First-principles data

low-density non-crystalline InGaZnO<sub>4</sub> (mass density 5.53 g/cm³), O atom (neighbours Ga at 1.78 Å (which has 4 O), In at 1.98 Å (4 O); 3.89 Å from the defect) at an O vacancy (charge +2; the missing O was bonded to 3 In and 1 Zn; nearest metals In at 2.2 Å, In at 2.4 Å, In at 2.8 Å, In at 3.3 Å and Zn at 3.5 Å), spectral broadening 1 eV, measured ZnO peak used as the energy calibration standard by r²SCAN with half a core hole (remark: such values missed their lab check; a learned potential made the glass; includes a lasting rearrangement of the glass) → oxygen K-edge XAS onset (0.25 Mb cross-section threshold) 530.47 eV, O K-edge absorption centroid position in the 528–548 eV window 538.40 eV, oxygen K-edge absorption peak energy (1st of 2 peaks) 535.1 eV, O K-edge absorption peak energy (2nd of 2 peaks) 542.1 eV
amorphous InGaO_x (In/Ga = 1/1), Ga atom (bonded to 4 O; 2.28 Å from the defect) at interstitial H (charge +1; as a hydroxyl; nearest metals Ga at 2.3 Å, Ga at 2.5 Å, In at 2.7 Å, In at 2.8 Å and Ga at 3.3 Å) by r2SCAN (remark: not checked against measurements; a learned potential made the glass; includes a lasting rearrangement of the glass; without the cell's charged background, about 0.2 eV higher per unit of positive charge; with the core hole its sign may differ) → Ga 1s XPS binding energy shift (initial-state approximation) referenced to the mean of all Ga sites in the defect-free film -0.10 eV, initial-state Ga 1s core-level binding energy shift relative to the same atom in the defect-free structure -0.04 eV
MgZnO<sub>2</sub> (Pmc21) with 6.25% of the Zn sites occupied by Zr (1.3×10²¹ cm⁻³), ordered alloy, periodic dopants in charge state q = 0, undoped lattice parameters from r2SCAN, w/o SOC by TASK on r²SCAN geometries (remark: not checked against measurements) → host-core-aligned shift of the valence band maximum (VBM) with doping -0.069 eV, retained spectral weight at the valence band maximum (VBM) 83 %, atom-projected weight of Zr at the valence band edge E<sub>V</sub> 0.1 %
perovskite CaTiO3 with 1 Na for Ca and 1 Ta for Ti in 8 formula units, one quasi-random cell, stress-free, space group P1 by r²SCAN+rVV10 (remark: not checked against measurements) → normalised weight w_O at the valence band edge 0.95, Ti-projected weight of the conduction band edge 0.91, O-projected weight of the conduction band edge 0.05
SiFCH<sub>3</sub>(ads) → CH<sub>3</sub>(ads) + SiF(ads) on Mo<sub>5</sub>Si<sub>3</sub>(110) with Si termination by harmonic transition-state theory on r²SCAN+rVV10//rev-vdW-DF2 (remark: the same calculation in rev-vdW-DF2 missed its lab check on barriers) → log10 of the rate constant of the forward reaction in s⁻¹ at 200 °C -4.1, log10 of the rate constant of the forward reaction in s⁻¹ at 300 °C -1.3, log10 of the rate constant of the forward reaction in s⁻¹ at 400 °C 0.7, log10 of the reverse rate constant in s⁻¹ at 300 °C, per site at unit coverages 2.2
hexagonal Ti (titanium) (space group P6<sub>3</sub>/mmc), Au replacing Ti at the peak of the γ-surface path for a 1/3[-12-10] displacement on (10-10) by RPBE on r²SCAN geometries (remark: not checked against measurements) → segregation energy at the site closest to the fault plane (negative = bound) -0.010 eV, ΔE<sub>seg</sub> (most favorable site near the fault, negative = segregation favored) -0.259 eV
zinc blende gallium monophosphide, N<sub>P</sub>–H<sub>i</sub> center, charge 0, spin 1/2, about C3v symmetry, nucleus: P with 4 Ga at 2.36 Å, 9.97 Å from the atom with the most spin, mean of 3 alike by r²SCAN on HSE06 geometries → Voronoi spin population of the atom 0.002 electrons
pristine Ge(100) in the p(2×2) buckled-dimer reconstruction after an uptake of 3.1 HF nm⁻², recoil ejection of H from the surface, single recoil event of 3.308 eV, H knocked outward at 0° to the surface normal, starting 0.12 Å below the highest atom, 1 H-Ge bond to the substrate, 1.28 nm² supercell at 0 K by r²SCAN molecular dynamics → maximum restoring force on the H atom 2.78 eV/Å, displacement of H along the outward surface normal at the maximum restoring force 0.53 Å, emission angle with respect to the normal at the moment the hydrogen escapes the surface 28 °, E<sub>∥</sub> of H as it clears the surface 0.05 eV, kinetic energy E<sub>k</sub> of the slab as the hydrogen atom comes free of the surface 0.03 eV, maximum atomic displacement in the slab as the H atom clears the surface 0.04 Å
O<sub>2</sub> on (2×2)-reconstructed GaAs(100) terminated in As–S bonded pairs, molecularly adsorbed at 0.78 per nm² by rev-vdW-DF2//r²SCAN+rVV10 (remark: not checked against measurements; at best metastable, as a reacted form is lower in r2SCAN+rVV10; a bond of the surface opens) → adsorption energy (negative if bound) -1.21 eV
the transition state of the gas-phase protolysis WO(OH)2F2 + H2O → WO(OH)3F + HF, singlet path by ωB97X-D3(BJ) → distance between the W and F atoms of the bond being broken 2.34 Å, Mayer bond order for the W-F bond being cleaved 0.29, distance between the H and O atoms of the bond being broken 1.24 Å, Mayer bond order for the H-O bond being cleaved 0.46, r_W–O (forming bond) 2.08 Å, Mayer bond order of the developing tungsten–oxygen bond 0.68
hydroxylated α-Al2O3(1-102), with 4.1 terminal OH and 4.1 bridging OH per nm², band of the O-H stretch of hydrogen-bonded OH bonded to three Al (4 modes per cell) at the reacting site before the step O-H* + HfCl4 → O-HfCl3* + HCl, 1.2 nm² cell by r²SCAN+rVV10 (remark: such values missed their lab check in r2SCAN+rVV10; rough for a hydrogen-bonded group) → anharmonic frequency (Morse estimate) 2522 cm^-1
the gas-phase silylation Ir(acac)(cod) + SiHCl3 → Ir(SiCl3)(cod) + Hacac, Hacac: acetylacetone (enol), acac: acetylacetonate, cod: 1,5-cyclooctadiene by transition-state theory with Eckart tunneling on PBE0-D3(BJ)//ωB97X-D3(BJ) (remark: not checked against measurements) → log₁₀ of the rate coefficient in cm³ molecule⁻¹ s⁻¹ at 100 °C in the high-pressure limit -19.1, log₁₀ of the rate coefficient in cm³ molecule⁻¹ s⁻¹ at 200 °C in the high-pressure limit -18.0, log₁₀ of the rate coefficient in cm³ molecule⁻¹ s⁻¹ at 300 °C in the high-pressure limit -17.7, log₁₀ of the rate coefficient in cm³ molecule⁻¹ s⁻¹ at 400 °C in the high-pressure limit -17.4
anatase TiO<sub>2</sub> supercell of 16 formula units with 1 Zn and 2 Sb substituting for Ti, most stable arrangement identified, cell fully relaxed at 0 GPa by LDA (remark: the same calculation in r2SCAN+rVV10 missed its lab check; the rutile cell can't hold a distortion that may lower it; these methods wrongly put other TiO2 phases below rutile) → total energy referenced to the rutile polymorph 25.2 meV per formula unit
In/Ru(0001) (single adatom, B step, triangular microfacet) by transition-state theory on RPBE with PBEsol's prefactor (remark: the same calculation in r2SCAN+rVV10 missed its lab check on barriers) → hopping rate per path along the step edge, at its foot, at 25 °C 1.6e+08 s⁻¹, hopping rate per path along the step edge, at its foot, at 100 °C 1e+09 s⁻¹, hopping rate per path along the step edge, at its foot, at 250 °C 8.5e+09 s⁻¹, hopping rate per path along the step edge, at its foot, at 400 °C 2.8e+10 s⁻¹
out-diffusion of boron at the (111) face of molybdenum, 1.9 B nm⁻², initial state: lowest-energy site 2.15–4.3 Å deep, final state: lowest-energy site ≤ 2.15 Å deep by rev-vdW-DF2 (remark: not checked against measurements) → zero-point-exclusive overall barrier height 1.50 eV, change in the energy barrier on including zero-point energy -0.04 eV, pre-exp. factor (300 °C) 8.9e+12 s⁻¹
HfZrO<sub>4</sub> (hafnium zirconate) (space group Pc), Si<sub>Hf</sub>–W<sub>Hf</sub> center, polar orthorhombic phase, Hf and Zr in alternate (001) planes, charge +2, C1 symmetry, local vibrational mode: the highest of 3 found about its light atoms by HSE06 at r²SCAN's lattice (remark: its lab check passed, but had no case like this) → harmonic vibrational frequency (96-site supercell, single k-point) 897 cm^-1
BP (F-43m) at 6.25% Ge occupancy of the B site (2.7×10²¹ Ge atoms per cm³), without spin-orbit coupling, periodic arrangement of neutral dopant atoms, undoped bulk r2SCAN cell dimensions by HSE06 on r²SCAN geometries (remark: not checked against measurements) → height of the Fermi level above the conduction band bottom for rigid-band doping of the pure crystal to the same free-electron density 0.476 eV, DOS(E<sub>F</sub>) of the pristine host under equivalent rigid-band electron doping 9.5e+21 per eV per cm³
a single Ti adatom at an A step (with a square microfacet) of Re(0001) by transition-state theory on PBEsol with r²SCAN+rVV10's prefactor (remark: the same calculation in r2SCAN+rVV10 missed its lab check on barriers; only a scale, as the barrier is under 3 kT) → terrace site-to-site jump frequency per path at 250 °C 1.2e+11 s⁻¹, terrace site-to-site jump frequency per path at 400 °C 2.3e+11 s⁻¹
otherwise bare Si(001) 2×1 surface whose outermost layer is Ge, reaction SiHCl* → SiH* + Cl* (decomposition of an adsorbed fragment; the group's Cl moves to a surface Ge atom that is two bonds from its site) bridging the two atoms of one dimer (Ge and Ge), A<sub>cell</sub> = 2.36 nm² by r²SCAN+rVV10 (remark: other bonds change too) → ZPE correction to E<sub>a</sub> -0.03 eV, zero-point correction to the reaction energy -0.02 eV
H interstitial near the nitrided SiO<sub>2</sub>/4H-SiC interface on the polar faces, depth 0.2 Å in a-SiO<sub>2</sub> from interface 2, C-face 4H-SiC(000-1)/nitrided SiO<sub>2</sub>, binds to 1 N in charge state +1 and to 1 C in charge state -1 by TASK (remark: one site in one model; shallow levels aren't counted; includes a wider rearrangement of the stack; its rebonding leaves an atom further out short of a bond) → thermodynamically stable charge state with E<sub>F</sub> at the 4H-SiC valence band maximum 1 e, thermodynamically stable charge state with the Fermi level at the 4H-SiC CBM -1 e
the reaction cyclo[CH(SiI3)CHCHCHCH]* → (Cp)* + SiI3* on Co/Si-terminated CoSi2(110) by optB88-vdW//rev-vdW-DF2 (remark: not checked against measurements) → ΔE<sub>rxn</sub> (species adsorbed separately) -1.03 eV
oxygen-vacancy–sulfur complex near the interface of o-Hf<sub>0.5</sub>Zr<sub>0.5</sub>O<sub>2</sub>(100) grown on a-SiO<sub>2</sub>, 0.7 Å deep in the o-phase Hf<sub>0.5</sub>Zr<sub>0.5</sub>O<sub>2</sub>, relative to interface 1 by TASK (remark: one site in one model; shallow levels aren't counted; the defect moves or rebonds away from this site; includes a wider rearrangement of the stack; a more oxidized form may be more stable) → favoured charge state with the Fermi level at the valence band edge of orthorhombic Hf<sub>0.5</sub>Zr<sub>0.5</sub>O<sub>2</sub> 6 e, most stable charge state for E<sub>F</sub> at the conduction band minimum of orthorhombic Hf<sub>0.5</sub>Zr<sub>0.5</sub>O<sub>2</sub> 0.00 e
β-Si3N4(0001) with 6.0 NH2 and 6.0 NH per nm², after 4.0 exchanges per nm² of NH2 for F, one impact of a neutral 25 eV Ar atom, incident along the normal, aimed at a point 0.1 Å from the highest Si atom, on a line that passes 0.54 Å from H 0.8 Å above the top and 0.95 Å from N at the top, slab at 0 K, at the moment of the greatest force on the projectile by r²SCAN molecular dynamics (remark: one trajectory, not a mean) → force F exerted on the projectile 14.9 eV/Å, projectile distance to the closest silicon atom 1.90 Å, depth of the impinging particle referenced to the topmost atom of the host (positive downwards) 0.00 Å
quartz (silicon(IV) oxide) (space group P3<sub>2</sub>21), N<sub>O</sub>–F<sub>i</sub> center, total spin moment of 1 μB in the +1 charge state and 0 μB in the 0 charge state by HSE06 (remark: such values missed their lab check) → full width at half maximum of the emission band at 0 K for electron capture at charge +1 0.77 eV